Calculated properties

bare TiN(100), reaction Ru(tmm)(CO)3 → Ru(tmm)(CO)2* + CO* (Ru(tmm)(CO)3 = tricarbonyl(trimethylenemethane)ruthenium) at a full inhibitor layer of aniline (bound by aniline → C6H6N* + ½ H2; 4.5 per nm²), less one molecule per cell,, 1.78 nm² cell; rev-vdW-DF2//r2SCAN+rVV10 (remark: not checked against measurements); reaction energy from the separated reactants to the adsorbed products 0.39 eV
reaction AlH(Me-amd)* → Al(Me-amd)* + H* on Al-terminated θ-CuAl2(001), Me-amd: N,N'-dimethylacetamidinate; rev-vdW-DF2 (remark: this method puts whole depositions too far uphill); reaction energy E_rxn, non-interacting separate adsorbates 0.31 eV
p(2×2) asymmetric-dimer structure of clean Si0.5Ge0.5(100), reaction GeCl4 → GeCl3* + Cl*, 1.22 nm² cell; optB88-vdW//r2SCAN+rVV10 (remark: not checked against measurements; one random arrangement of the alloy); E(adsorbed products) − E(separated reactants), with the surface annealed -3.07 eV
alpha-cristobalite SiO2 (101) surface, single silanol coverage 4.9 /nm², reaction Hf-O-H* + ZrCl4 → Hf-O-ZrCl3* + HCl (next cycle's ligand exchange; following O-H* + HfCl4 → O-HfCl3* + HCl and then O-HfCl3* + H2O → O-HfCl2(OH)* + HCl and then O-HfCl2(OH)* + H2O → O-HfCl(OH)2* + HCl and then O-HfCl(OH)2* + H2O → O-Hf(OH)3* + HCl; the grafted Hf is bonded to one O and one OH of the surface), 1.63 nm² cell; HSE06-D3(BJ)//r2SCAN+rVV10 (remark: not checked against measurements); overall reaction energy, from separated reactants to separated products -0.59 eV; ΔE_rxn from the separated reactants to the separated products, at the most favourable site found -0.75 eV; reaction energy ΔE, separated reactants → adsorbed products (before desorption) -0.82 eV; ΔE_des of the gaseous product 0.23 eV